Simulation summary

formula & space group & case & theory & distance from the Sc atom to its nearest neighbour, Se (charge +1) [Å] & displacement of the Sc atom from the lattice site (charge +1) [Å] & distance from the Sc atom to its nearest neighbour, Se (charge 0) [Å] & displacement of the Sc atom from the lattice site (charge 0) [Å] \\
\hline
MgZnSe$_2$ & P-4m2 & Sc-on-Mg substitution, chemically ordered alloy & r²SCAN+rVV10 & 2.58 & 0.01 & 2.62 & 0.01 \\